a-SiO<sub>2</sub> with a surface OH coverage of 4.1 per nm², reaction O-H* + butanal → O-(butanal·H)*, A = 1.45 nm², P = 10 Pa
functional: transition-state theory on optB88-vdW//r2SCAN+rVV10
remark: r2SCAN+rVV10 missed its lab check on sticking probabilities; one patch of a glass that a learned potential made; the product can fall back, so it assumes a further step that takes 1 s; the slab has a lower form
log₁₀ of the net reaction rate per surface site (s⁻¹) at 150 °C, side reactions ignored: -8.0
log₁₀ of the net reaction rate per surface site (s⁻¹) at 250 °C, side reactions ignored: -8.1
log₁₀ of the net reaction rate per surface site (s⁻¹) at 350 °C, side reactions ignored: -9.1
log₁₀ of the net reaction rate per surface site (s⁻¹) at 450 °C, side reactions ignored: -9.8